RuAl (Pm-3m), Zr on Ru's site, rich limits set by the pure elements or spontaneous vacancies, ignoring other compounds by RPBE on r2SCAN geometries (remark: not checked against measurements) => Zr impurity formation energy in the Ru-rich limit, referenced to bulk Zr 0.41 eV, Zr impurity formation energy in the Al-rich limit, referenced to bulk Zr -0.86 eV
α-cristobalite SiO₂(101) slab bearing 4.9 single silanols (≡Si-OH) per square nanometer of surface, band of the Si-O stretch of OH bonded to Hf and Si (one mode per cell) at the reacting site after the step O-HfCl3* + NH3 → O-HfCl2(NH2)* + HCl (earlier: HfCl4 binds at O-H and loses Cl as HCl), 1.6 nm² cell by rev-vdW-DF2 (remark: such values missed their lab check in r2SCAN+rVV10; the product may have lower forms) => ν̃_harm 806 1/cm
the reaction CoH(PF3)4* → CoH(PF3)3* + PF3* on Co/Si-terminated CoSi(100) precovered with 14.1 Si per nm², 1.56 nm² cell by harmonic transition-state theory on RPBE//rev-vdW-DF2 (remark: may be too fast, as any rise to the separated fragments isn't counted; the reactant is unbound in this method, so this means little) => log10 k_fwd (s⁻¹) at 200 °C -8.0, log10 k_fwd (s⁻¹) at 300 °C -4.6, log10 k_fwd (s⁻¹) at 400 °C -2.2
decomposition of surface-bound OCFO to surface-bound CO₂ and fluorine adatom on Cu(111) by RPBE//rev-vdW-DF2 (remark: not checked against measurements) => reaction energy for separately adsorbed reactants and products -0.41 eV
cubic SrTiO3 (Pm-3m) with Ta on 6.25% of the Ti sites (1.0×10²¹ cm⁻³), periodic array of neutral dopants, at the undoped r2SCAN lattice, no spin-orbit coupling by LAK on r2SCAN geometries (remark: not checked against measurements; forms that distort the whole host were lower) => ε_F − ε_c for the undoped host with a jellium background at matched electron concentration 0.149 eV
monoclinic Ga₂O₃, Se incorporated on the O sublattice, threefold (two octahedral Ga neighbors) O site, neutral by PBEsol (partly with r2SCAN force constants) + T-matrix (remark: not checked against measurements) => lowest phonon resonance frequency (sharp or broad resonance) in the scattering phase shifts 3.2 THz
a 5-layer stack of H-MoTe2 in AbA CaC BcB CaC AbA stacking, sites lettered from the bottom, anions in capitals by HSE06 on r2SCAN+rVV10 geometries (remark: not checked against measurements) => vacuum-aligned VBM at Γ (upper-side vacuum) -5.200 eV, contribution of layer 1 from the bottom to the valence band maximum 9 %, contribution of layer 2 from the bottom to the valence band maximum 27 %, contribution of layer 3 from the bottom to the valence band maximum 28 %, contribution of layer 4 from the bottom to the valence band maximum 27 %, contribution of layer 5 from the bottom to the valence band maximum 9 %
β-Si₃N₄(101̄0) with NH₂ and NH coverages of 4.5 and 4.5 nm⁻², etch step (*N)SiF3 + H2O(g) → *NH + SiF3(OH)(g) (H2O breaking the last Si-N back bond; once the site has reacted with 2 HF; the site also has a dative bond to *NH2), 1.32 nm² cell by transition-state theory on r2SCAN+rVV10 (remark: this method missed its lab check on barriers; a higher saddle may lie on the way) => log10(r/s⁻¹) for barrier crossing per vacant site from the gas at 1 Torr and 25 °C -0.5, log10(r/s⁻¹) for barrier crossing per vacant site from the gas at 1 Torr and 250 °C 0.4, log10(r/s⁻¹) for barrier crossing per vacant site from the gas at 1 Torr and 600 °C 0.9, log10(k/s⁻¹) for barrier crossing from the adsorbed state at 25 °C -0.3, log10(k/s⁻¹) for barrier crossing from the adsorbed state at 250 °C 4.8, log10(k/s⁻¹) for barrier crossing from the adsorbed state at 600 °C 7.5
interstitial fluorine impurity just beneath the (100) face of rhodium, the most weakly bound atom of an adsorbed layer of 10.4 F atoms/nm² (6 per cell), with the others left on the surface, most stable site up to 2.15 Å deep by BEEF-vdW on rescaled rev-vdW-DF2 geometries (remark: the same calculation in rev-vdW-DF2 missed its lab check on pure metals; metastable, as a structure with another adatom moved lies lower) => relative energy (on-surface fluorine taken as zero) 2.32 eV
reconstructed hydroxylated tetragonal SrTiO₃(001) with SrO termination, μ2-OH bridging two Sr plus lattice OH, after adsorption of 0.8 HF/nm², reaction HF(g) → HF(surface, split or whole), 1.21 nm² cell by rev-vdW-DF2//r2SCAN+rVV10 (remark: not checked against measurements; a rebuilt layer, which a real surface needn't reach) => ΔE_r averaged over coverage from 0 to this value -1.62 eV
sinoite (Si₂N₂O), P incorporated on the Si sublattice neighboring B incorporated on the Si sublattice, in its lowest form at each charge by r²SCAN (remark: the pair may not be bound; not checked against measurements) => charge-state transition level (0/-2) referenced to the VBM 4.55 eV, pressure dependence of the (0/-2) level above E_V, d(E_T − E_V)/dP 30 meV/GPa, shift per unit pressure of the (0/-2) trap depth measured from the conduction band edge, E_C − E_T 36 meV/GPa
hexagonal TaSi₂ (P6₂22), dissolved Sn, rich limits set by the pure elements or spontaneous vacancies, ignoring other compounds by optB86b-vdW on r2SCAN geometries (remark: the same calculation in r2SCAN missed its lab check) => Q (V_Si mechanism, equilibrium, Ta-rich, from the most stable site) 1.80 eV, Si-rich equilibrium activation enthalpy of diffusion via V_Si, with its most stable site as the zero of energy 2.48 eV
HfSiO₄ (amorphous), reaction Si-O + CH3OH → Si-OCH3 + H-O of one molecule with one Si-O bond, at one 1.63 Å bond picked as typical, with the attacked Si bonded to 4 O, and the leaving O to 1 Si and 1 Hf at an angle of 137° to the bond by r2SCAN on r2SCAN+rVV10 geometries (remark: barely checked against measurements; a learned potential made the glass; other bonds change too; probably about 0.2 eV too low, to judge by coupled cluster on molecules; the search is unsure in glasses with a metal; the highest of 2 saddles; includes the molecule's move from another atom, where it may react more easily; the attacked bond doesn't fully break; a higher saddle may lie on the way) => energy barrier relative to the most stable pre-reaction complex at the bond 1.92 eV
amorphous indium gallium zinc oxide with an atomic ratio of In:Ga:Zn = 3:2:1, In atom (bonded to 6 O; 2.94 Å from the defect) at interstitial H (charge -1; as H on metal; nearest metals Ga at 1.7 Å, Zn at 1.7 Å, Ga at 2.4 Å, In at 2.9 Å and In at 2.9 Å) by r²SCAN (remark: such values missed their lab check, which had only other elements; a learned potential made the glass; usually not the lowest form at this charge) => ¹¹⁵In quadrupole coupling C_Q (eQV_zz/h) 189 MHz, quadrupole asymmetry parameter η 0.13
amorphous indium gallium zinc oxide with an atomic ratio of In:Ga:Zn = 1:3:2, O atom (of those within 4 Å) whose 1s level changes most at an O vacancy holding one H (charge +1) by HSE06 ΔSCF on r2SCAN geometries (remark: not checked against measurements; a learned potential made the glass; without the cell's charged background, about 0.2 eV higher per unit of positive charge; some sites include a lasting rearrangement of the glass) => average O 1s binding energy shift of 24 sites with respect to the O average in the defect-free film 0.34 eV, ΔBE(O 1s) relative to the O mean in the defect-free film (min of 24 sites) -0.90 eV, highest O 1s core-level shift among 24 sites, relative to the mean O 1s binding energy of the defect-free film 1.19 eV, O 1s core-level binding energy shift relative to the O average in the defect-free film, averaged over the 6 sites bonded to 2 Ga and 1 Zn 0.13 eV, O 1s core-level binding energy shift relative to the O average in the defect-free film, averaged over the 3 sites bonded to 1 In and 2 Ga 0.49 eV
rhombohedral LaAlO₃, Co incorporated on the Al sublattice by r2SCAN with HSE06 band edges (remark: this method missed its lab check on levels) => zero-phonon transition energy for electron capture by the q = +1 defect 3.96 eV, Franck-Condon shift d_FC for capture of an electron by a center of charge +1 0.69 eV, mean phonon energy of the q → q − 1 electron-capture transition with q = +1 75 meV, lower-bound estimate of the Huang–Rhys parameter S for electron trapping in charge state +1 9.3, classical barrier for nonradiative electron capture in the +1 charge state 3.87 eV, emission FWHM at 300 K for electron capture in charge state +1 0.56 eV
amorphous-Al₂O₃/bixbyite-In₂O₃(001) stack, Al atom (bonded to 4 O at 1.75 to 1.84 Å; 1.9 Å from the defect's centre; 0.9 Å into the amorphous Al2O3 from the interface) at an O vacancy (charge 0; 0.1 Å into the amorphous Al2O3 from the interface) in a stack by HSE06 ΔSCF (remark: atoms' shifts narrowly missed their lab check; one small model of the interface; includes a wider rearrangement of the stack; the frozen core made Al's shifts 12% off in test molecules) => Al 2p core-level shift (CLS) referenced to the same atom in the defect-free cell 0.05 eV
gaseous SeMePh, name: methyl(phenyl)selenium by r2SCAN-D4//ωB97X-D3(BJ) (remark: not checked against measurements; the ion is at best metastable) => AEA to a weakly bound anionic complex of fragments -0.01 eV, anion vertical detachment energy (anion consists of loosely bound fragments) 2.32 eV
gas-phase ligand exchange Ir(cod)Cp + AlH3 → IrH(cod) + AlH2Cp, cod: 1,5-cyclooctadiene by r2SCAN-D4//ωB97X-D3(BJ) (remark: not checked against measurements; one step's saddle wasn't found in DFT) => 298 K enthalpy of the transition structure for elementary step 1 of 2 on the singlet PES relative to infinitely separated reactants 9.0 kJ mol⁻¹
outward diffusion of H at the Al-terminated Al3Ti(110) surface, 1.4 H atoms/nm², from its most stable site 2.15 to 5 Å deep to that up to 2.15 Å deep, no tunneling by BEEF-vdW + harmonic transition-state theory on rescaled rev-vdW-DF2 geometries and vibrations (remark: not checked against measurements) => rate constant at 200 °C expressed as log₁₀(k/s⁻¹) 10.7, rate constant at 300 °C expressed as log₁₀(k/s⁻¹) 11.1, rate constant at 400 °C expressed as log₁₀(k/s⁻¹) 11.4
wurtzite AlN with Mg on 16.7% of the cation sites and Ti on 16.7% of the cation sites, (0001) film at +1% biaxial strain, one quasi-random Al32Mg8Ti8N48 cell, uniform polarization reversal through the layered hexagonal structure by r²SCAN (remark: not checked against measurements) => energy barrier for polarization reversal 195.1 meV per formula unit, reaction energy of polarization switching, E_final − E_initial, without dopant rearrangement -1.2 meV per formula unit, half the switched polarization along c 119.0 μC cm⁻²
Hf₀.₅Zr₀.₅O₂ (orthorhombic, Pca21, polar) with 1.56% of the anions replaced by N and 1.56% by F, stress-free, one quasi-random Hf16Zr16O62NF cell, uniform polarization reversal through the tetragonal structure by r2SCAN+rVV10 => cell volume per cation at the saddle point 33.57 Å3, calculated band gap (at the transition state) 4.52 eV
bixbyite In2O3 (Ia-3), Sn on In's site next to interstitial O, charge 0, spin 1/2, on the In site with 6 O at a mean 2.19 Å, about C1 symmetry, nucleus: O with 4 In at 2.08 to 2.25 Å, 2.52 Å from the atom with the most spin by HSE (remark: this charge is never the stable one) => isotropic part of the ¹⁷O hyperfine tensor -6.52 MHz, ¹⁷O dipolar hyperfine coupling T (A∥ = a_iso + 2T) -4.87 MHz, electric quadrupole interaction constant eQV_zz/h of O-17 1.19 MHz, η 0.34, Voronoi atomic spin population ρ 0.025 electrons, s-projected spin magnetization within the atom's PAW sphere 0.001 electrons
Be-doped antipolar orthorhombic Pbca HfO₂ with 3.12% Be on the cation sites and 1.56% charge-compensating O vacancies on the O sites, clamped to the polar phase's (111) plane at 0% biaxial strain, in its own lowest orientation, one quasi-random Hf31BeO63 cell by r²SCAN (remark: not checked against measurements) => energy above the polar Pca2_1 film -6.9 meV per formula unit
amorphous gallium-zinc oxide (1:5 Ga:Zn), O atom (bonded to 4 Zn at 1.94 to 2.09 Å), defect-free, quenched sample 6 by r2SCAN with semicore states (remark: such values missed their lab check; a learned potential made the glass) => ¹⁷O quadrupolar coupling constant C_Q 1.81 MHz
polar o-Hf₀.₅Zr₀.₅O₂ with 6.25% of the cations replaced by Sr and 3.12% of the O sites left vacant as compensation, clamped to the polar phase's (001) plane at -2% biaxial strain, in its own lowest orientation, one quasi-random Hf15Zr15Sr2O62 cell by GGA-PBEsol (remark: not checked against measurements) => energy above the polar Pca2_1 film -22.9 meV per formula unit
TiN(001)/m-HfO₂(010)/TiN(001) stack, O atom (bonded to 2 Hf at 2.00 to 2.09 Å and 1 Ti at 2.02 Å; 2.7 Å from the defect's centre; 2.0 Å into the monoclinic HfO2(010) from the electrode's outer plane) at an O vacancy (2.2 Å into the monoclinic HfO2(010) from the electrode's outer plane) in a stack by PBEsol ΔSCF on r2SCAN geometries (remark: atoms' shifts narrowly missed their lab check; one small model of the interface; the stack has a lower, rebuilt form) => O 1s core-level shift (CLS) referenced to the same atom in the defect-free cell -0.02 eV, initial-state O 1s binding energy shift relative to the same atom in the defect-free structure 0.07 eV, core-hole screening contribution to the O 1s shift with respect to the same atom in the absence of the defect -0.09 eV
unsupported 6-cation-layer slab model of the rutile (P42/mnm) GeO₂ (101) surface, 2×1 cell, with 6 H2O taken up on each face per 46 Å² cell by LDA on r2SCAN+rVV10 geometries (remark: the same calculation in r2SCAN+rVV10 missed its lab check) => E_surf (mean of both faces, relative to the crystal and free H2O at 0 K) -1.63 J/m², integral adsorption energy per H₂O, starting from the uncovered film (negative for exothermic uptake) -1.721 eV
ferroelectric LiTaO₃ (R3c), Ca incorporated on the Ta sublattice, in the growth that favours it most, with chemical potentials relative to the elements of -5.98 eV for Ca and -8.51 eV for Ta by r2SCAN with HSE06 band edges (remark: not checked against measurements) => defect formation energy of the +1 charge state for E_F at the valence band edge 4.50 eV, defect formation energy of the 0 charge state for E_F at the valence band edge 6.22 eV, defect formation energy of the -1 charge state for E_F at the valence band edge 8.09 eV, defect formation energy of the -3 charge state for E_F at the valence band edge 10.38 eV, formation energy (E_F = E_g/2) 2.22 eV
HfO2 (Pca21), Si on Hf's site next to interstitial O, charge -1, spin 1/2, about C1 symmetry, nucleus: O with 3 Hf at 2.03 to 2.14 Å, 4.55 Å from the atom with the most spin by PBEsol on HSE06 geometries (remark: this charge is never the stable one; the electron may be partly the host's own) => isotropic part of the ¹⁷O hyperfine tensor -3.91 MHz, ¹⁷O dipolar hyperfine coupling T (A∥ = a_iso + 2T) -4.15 MHz, electric quadrupole interaction constant eQV_zz/h of O-17 1.42 MHz, Voronoi atomic spin population ρ 0.025 electrons
bare nickel (111) substrate, band of the symmetric Ni-Cl stretch of Cl bonded to three Ni (mixed with the motion of the slab's own bonds; one mode per cell) at the reacting site after the step MoO2Cl2 → MoO2Cl* + Cl*, 0.8 nm² cell by GGA-PBEsol (remark: such values missed their lab check in r2SCAN+rVV10; the product may have lower forms) => ν̃_harm 320 1/cm
the second transition state in the aqueous cleavage of the W-O bond of WO2(OH)-OWO2OH (a cluster model of WO3) by HF, 2 further explicit waters, etchant at 1 mol/L, a path on which the metal first binds the new group; at this point: 2 H transfers by B3LYP-D4/C-PCM => W-O bond distance (bond to the leaving group) 2.338 Å, imaginary frequency magnitude 631 1/cm